First-principles data

formula, symmetry, system, theory, binding energy Eb of one inserted C atom [eV], excess volume of the cell with one added C atom over the pristine cell [Å³], change in total magnetic moment of the cell on adding one C atom [μ_B]
orthorhombic MgB7 (magnesium heptaboride), Imma, carbon in an interstitial position (C(i)), r²SCAN, -3.42, 11.2, 0.00
monoclinic Sc6Sb5Te, C2/m, carbon in an interstitial position (C(i)), r²SCAN+rVV10, -2.69, 18.3, 0.00
monoclinic LuAM, -, carbon in an interstitial position (C(i)), r²SCAN, -5.07, 8.4, 2
tetragonal Nb3Si, I-4, carbon in an interstitial position (C(i)), r²SCAN, 0.29, 6.3, 0.00
beta-ZrSi, Cmcm, interstitial C, r²SCAN, -1.98, 7.7, 0.00
rutile SnO2, P42/mnm, interstitial C, r²SCAN, -5.67, 14.8, 0.00
Sc5S7, C2/m, interstitial C, r²SCAN, -3.03, 15.0, 0.00
orthorhombic ordered Mg0.25Cd0.75Te, Amm2, carbon in an interstitial position (C(i)), r²SCAN+rVV10, -5.07, 13.8, 2
orthorhombic BiInO4, Cmmm, carbon in an interstitial position (C(i)), r²SCAN, 1.72, 24.2, 0.00
Rh2WO6, P42/mnm, interstitial C, r²SCAN, -2.81, 12.7, 0.00
orthorhombic Zr4AlN2, Cmcm, carbon in an interstitial position (C(i)), r²SCAN, 0.02, 4.9, 0.00
orthorhombic Hf5Ge4, Pnma, carbon in an interstitial position (C(i)), r²SCAN, -1.28, 6.6, 0.00